DFT results

According to HSE06, Al₂Ni₆Y₃ (space group Im3̄m) (r2SCAN lattice parameters and atomic positions) has a G/A (ballistic) across (001) of 0.273 ×10¹⁵ S/m², a G/A (ballistic) across (110) of 0.277 ×10¹⁵ S/m² and a G/A (ballistic) across (111) of 0.277 ×10¹⁵ S/m².
According to harmonic transition-state theory on rev-vdW-DF2, AlH₃(ads) → AlH₂(ads) + H(ads) on Al-terminated Al₃Ti(110) (remark: this method missed its lab check on barriers) has a log10 of the forward rate constant in s⁻¹ at 200 °C of 10.4, a log10 of the forward rate constant in s⁻¹ at 300 °C of 10.9, a log10 of the forward rate constant in s⁻¹ at 400 °C of 11.2, a log₁₀(k_−1/s⁻¹), reverse step, per site with θ = 1 for each reacting adsorbate, T = 300 °C of 11.0 and a base-10 logarithm of the reactive sticking coefficient at 300 °C of 0.0.
At the LAK on r²SCAN geometries level, an O atom (bonded to 2 In and 1 Ga at 1.85 to 2.15 Å) in a-In–Ga–Zn–O with cation ratio In:Ga:Zn = 2:1:1 (quenched structure 1, no defects) (remark: such values missed their lab check; a learned potential made the glass) shows a ¹⁷O quadrupole coupling constant (C_Q) of 4.06 MHz.
At the HSE06 on r²SCAN+rVV10 geometries level, a polar o-phase (Pca21) Hf₀.₅Zr₀.₅O₂ (100) film with 6 layers of metal ions and vacuum on both sides (polar axis: c, ordering: alternate Hf and Zr planes, adsorbate loading per face: 2 NH₃ per 26 Å²) (remark: not checked against measurements) shows a specific surface energy (mean of both faces, relative to the crystal and free NH3 at 0 K) of 0.6 J m-2, a total energy referenced to the bulk monoclinic (P21/c) crystal and isolated NH₃ molecules at T = 0 K of 231.8 meV per cation, a relative energy of the parent bulk polymorph, referenced to bulk monoclinic P21/c of 66.5 meV per cation and an average adsorption energy E_ads per NH₃ molecule, referenced to the clean slab (negative if favourable) of -0.657 eV.
At the r2SCAN level, tantalum substituting for indium (TaIn) in indium gallium zinc oxide (ZnInGaO₄) (space group R3m) (ordered structure, +2 charge state) shows a Ta off-site displacement Δr of 0.08 Å.
According to r²SCAN on HSE06 geometries, Al on Hf's site next to N on O's site in monoclinic HfO2 (space group P21/c) (charge +1, spin 1/2, on the O site with 3 Hf at a mean 2.08 Å, about C1 symmetry, nucleus: Al with 4 O at 1.86 to 1.89 Å and 1 N at 1.88 Å, part of the defect, 1.88 Å from the atom with the most spin) (remark: this charge is never the stable one; the isotropic part lacks core polarization) has an isotropic ²⁷Al HFCC of -30.6 MHz and an axial part b of the aluminum-27 hyperfine interaction (A∥ = A_iso + 2b) of 1.07 MHz.
According to r2SCAN, an O atom (neighbours In at 2.11 Å (which has 4 O), In at 2.19 Å (6 O), In at 2.20 Å (5 O); 3.16 Å from the defect) at an O vacancy holding one H (charge -1; as H on metal; the missing O was bonded to 3 In; nearest metals In at 2.1 Å, In at 2.2 Å, In at 2.4 Å, Ga at 2.9 Å and In at 3.5 Å) in a-In–Ga–Zn–O with cation ratio In:Ga:Zn = 10:1:1 (remark: such values missed their lab check; a learned potential made the glass; it may ionize in a larger cell; metals trap two of the electrons, and in HSE06 such forms are almost never as stable as charge +1; includes a lasting rearrangement of the glass) has a ¹⁷O quadrupole coupling constant (C_Q) of 3.64 MHz and a quadrupolar asymmetry parameter ηQ of 0.20.
According to scalar-relativistic r²SCAN, the Fe + Cu system (two neutral atoms in free space) (lowest-energy state found, zero impact parameter, as a function of c.m. collision energy) (remark: not checked against measurements) has a minimum approach distance at an energy of 1000 eV of 0.525 Å and a minimum approach distance at an energy of 3000 eV of 0.3736 Å.
At the PBEsol on r²SCAN geometries level, an isolated Zn atom dissolved in bond-switching-generated amorphous SiO₂ of standard density (net charge 0, mean of per-cell minimum-energy sites) (remark: not checked against measurements; the glass is a bond-switching model) shows a solution energy with respect to elemental bulk Zn of 1.54 eV and a solution energy relative to a free Zn atom of -0.04 eV.
At the rev-vdW-DF2 level, the elementary step CNH₂* + * → NH₂* + C* on Rh(111) (remark: this method missed its lab check) shows an activation energy from the adsorbed reactant of 1.79 eV.
According to ωB97M-V with measured sublimation enthalpies, the overall reaction MoO₂F₂(g) + 3 CH₃CH(CH₃)OH(g) → Mo(s) + 3 CH₃C(CH₃)O(g) + 2 H₂O(g) + 2 HF(g) (remark: this method missed its lab check) has an enthalpy of reaction at 298 K of 0.66 eV.
At the r2SCAN level, oxygen vacancy near the a-HfO₂/a-InGa₃Zn₂O₈ interface (2.6 Å into the amorphous InGa3Zn2O8 from interface 2, total charge +1, reaction: H in the O vacancy → the vacancy + H on a nearby anion) (remark: one path at one site in one model; the products have a lower arrangement; not checked against measurements) shows an energy of the transition state relative to the final state of 0.34 eV and a reaction energy of 1.14 eV.
According to PBEsol, germanium substituting for antimony (GeSb) in aluminum antimonide (AlSb) (space group F4̄3m) (net charge -1 e) has a Ge-Al bond length (4 nearest Al atoms) of 2.48 Å and a Ge–Al bond-stretching force constant (4 nearest Al neighbours) of 5.9 eV/Å².
At the transition-state theory on RPBE//r²SCAN+rVV10 level, the etch step ClF3(g) → ClF (near the surface, with no covalent bond to it) + 2 F (together on the site's own Si), with the surface's Si-Si (the named bond) parted (the first reaction of ClF3 near the Si-Si back bond of (*Si)3SiF) on Si(111), with one F on each top Si atom (1.15 nm² cell) (remark: r2SCAN+rVV10 missed its lab check on barriers; a structure isn't fully relaxed; another bond may react more easily) shows a log10 of the pseudo-first-order rate constant in s⁻¹ per free site, from the gas at 1 Torr and 25 °C of -8.9, a log10 of the pseudo-first-order rate constant in s⁻¹ per free site, from the gas at 1 Torr and 250 °C of -4.3 and a log10 of the pseudo-first-order rate constant in s⁻¹ per free site, from the gas at 1 Torr and 600 °C of -1.6.
At the PBE0-D3(BJ) on r²SCAN+rVV10 geometries level, the reaction As-Se + H2O → As-OH + H-Se of one molecule with one As-Se bond in amorphous phase of As₂Se₃ (a single typical 2.43 Å bond between the attacked As (bound to 3 Se) and the leaving Se (bound to 2 As, bond angle 98°)) (remark: not checked against measurements; a learned potential made the glass) shows a pre-reaction complex (PRC) formation energy from the free gas molecule and the empty glass host of -0.25 eV.
At the HSE06 on r²SCAN geometries level, bismuth-doped InAs (F-43m) with a dopant concentration of 5.6×10²⁰ atoms/cm³ (3.12% of the arsenic replaced) (non-SOC calculation, ordered array of charge-neutral dopants, undoped r2SCAN+rVV10 cell parameters) (remark: not checked against measurements) shows a host-band free-carrier count per dopant of 0.00, a calculated bandgap of the undoped material of 0.381 eV and a calculated eigenvalue gap between occupied and empty bands of the doped system on the k-mesh used of 0.335 eV.
According to HSE06, an adatom of B on free-standing monolayer 2H-WS2 has a most positive thermodynamically stable charge of 1 e and a smallest stable q (signed) of -1 e.
According to PBE0-D3(BJ) on r²SCAN+rVV10 geometries, one HF molecule in densified amorphous SiO₂ network (most stable site in a single supercell, center 2.47 Å from the nearest unperturbed host atom, shortest guest–host distance d(H–O) = 1.57 Å) (remark: not checked against measurements; the glass is a bond-switching model) has a solution energy (relative to the free gas, negative if bound) of -0.30 eV.
At the PBE0-D3(BJ)//ωB97X-D3(BJ) level, the gas-phase ion-pair formation e⁻ + Ge(OH)(OtBu) → Ge(OH)⁺ + OtBu⁻ + e⁻ (remark: not checked against measurements) shows a thermodynamic threshold energy at 0 K of 9.13 eV.
According to PBEsol, Ni₃Sn (space group Pmmn) (cell chosen so that a < b) (remark: not checked against measurements) has a G/A (ballistic) across (111) of 0.757 ×10¹⁵ S/m² and a ballistic conductance per area, mean over all planes of 0.745 ×10¹⁵ S/m².
According to r²SCAN-D4//ωB97X-D3(BJ), electron-impact cracking of Co(CO)(NO) gas to Co(NO)⁺ + CO + 2e⁻ (remark: not checked against measurements) has a thermodynamic threshold energy at 0 K of 9.71 eV.
At the PBE0-D3(BJ) level, the gas-phase reaction ZnMe(CF3) → ZnMe + CF3 shows a Zn-C internuclear distance to the outgoing ligand in the undissociated reactant of 1.982 Å, an overall Wiberg-Mayer bond order between the leaving ligand and the rest of the complex of 0.46, a relaxed force constant of the bond that breaks of 203 N/m, a q_Bader(leaving ligand) in the reactant of -0.52 e and an electronic dissociation energy to unrelaxed fragments of 332 kJ mol⁻¹.
At the HSE06 level, Ag on Al's site in zinc-blende AlAs (space group F-43m) (remark: may be too deep; less sure for a partly filled d or f shell) shows a (-1/0) CTL above the VBM of 0.76 eV, a (-1/0) CTL below the CBM of 1.33 eV, a (-2/-1) CTL above the VBM of 1.10 eV and a (-2/-1) CTL below the CBM of 0.98 eV.
According to RPBE on rescaled r²SCAN geometries, a free-standing (110) slab, 2.95 nm thick, of ruthenium aluminide (RuAl) (space group Pm3̄m) (14 atomic layers thick, top surface covered by an ordered oxygen overlayer at 7.9 atoms nm⁻², T = 300 K, current ∥ [11̄0]) (remark: not checked against measurements; functionals differ widely on its moments) has a ballistic conductance per unit width at E − EF = -0.2 eV of 35.2 G₀/nm, a ballistic conductance per unit width at E − EF = -0.1 eV of 33.0 G₀/nm, a ballistic conductance per unit width at E − EF = +0.1 eV of 29.3 G₀/nm and a ballistic conductance per unit width at E − EF = +0.2 eV of 25.8 G₀/nm.